Simulation summary

Calculations on the Mo vacancy (VMo) in Mo$_3$Al$_8$ (C2/m, monoclinic) (cell with β = 101°) with RPBE (remark: the same calculation in r2SCAN missed its lab check on diffusion in compounds; a lower path may exist; uses lower magnetic states in which it wasn't relaxed) yield a migration barrier (along b) of 3.50 eV, an activation energy of diffusion, formation plus migration (along b, stoichiometric crystal at 300 °C) of 5.08 eV, a migration barrier counted from the lowest metastable state on its path (along b) of 3.15 eV, a migration barrier (along c) of 4.08 eV and an activation energy of diffusion, formation plus migration (along c, stoichiometric crystal at 300 °C) of 5.66 eV.
With rev-vdW-DF2, we obtain for the reaction Ni(CH2CHCH)(Cp)* → Ni(Cp)* + CH2CHCH* on Si-terminated NiSi2(111) (remark: this method puts whole depositions too far uphill) a reaction energy (each species adsorbed separately) of -0.59 eV.
Calculations on Hf on Mo's site at the coherent twin boundary on (112) in Mo (Im-3m) with PBEsol on r2SCAN geometries (remark: not checked against measurements) yield a segregation energy (on the site nearest the fault plane, negative if bound) of -0.018 eV.
Calculations on tetragonal P42/nmc HfO$_2$ with V substituting 6.25% of the cation sites and N substituting 3.12% of the anion sites (stress-free, one quasi-random Hf30V2O62N2 cell) with r2SCAN (remark: the same calculation in r2SCAN+rVV10 missed its lab check) yield an energy relative to the polar Pca21 phase of 37.4 meV per formula unit.
With LDA, we obtain for Ca-alloyed SrTiO$_3$ perovskite with 4 Ca on the Sr sublattice per 8 formula units (one quasi-random cell, (001) film at +1% biaxial strain, space group Pm, pseudocubic axes a ≤ b) (remark: not checked against measurements; the perovskite cell's tilts and polarity may come from its cation order; for one orientation of the dopants; omits the quantum motion that keeps real SrTiO3 non-polar; includes local shifts around the defects) a mean polar displacement of Ti along a of 0.144 Å, a mean polar displacement of Ti along b of 0.059 Å and a mean polar displacement of Ti along c of 0.000 Å.
With B3LYP-D4/C-PCM, we obtain for the second transition state in the aqueous cleavage of the Si-N bond of Si(NH2)2F-NHSiH3 (a cluster model of silicon nitride) by acid hydrolysis with H3O⁺ (6 further explicit waters, etchant at 1 mol/L, associative path; at this point: 2 H transfers) a Si-N distance (bond to the leaving group) of 1.726 Å and a magnitude of the imaginary frequency of 548 cm-1.
With rev-vdW-DF2, we obtain for SiCl$_2$N(CH$_3$)$_2$(ads) → N(CH$_3$)$_2$(ads) + SiCl$_2$(ads) on δ-Ni$_2$Si(100) with Ni termination, axes b < a < c a N-Si distance in the transition state (breaking bond) of 3.15 Å, a magnitude of the transition state's imaginary frequency (rigid slab) of 157 cm-1, a net Bader charge on the adsorbate in the transition state of -0.14 e and a zero-point correction to the forward barrier of -0.13 eV.
Calculations on the reaction BBB* → B2* + B* on Al/Sc-terminated Al3Sc(111) with rev-vdW-DF2 (remark: the surface itself rearranges) yield a B-B distance in the transition state (breaking bond) of 2.35 Å, a magnitude of the transition state's imaginary frequency (rigid slab) of 144 cm-1, a net Bader charge on the adsorbate in the transition state of -4.53 e and a zero-point correction to the forward barrier of -0.05 eV.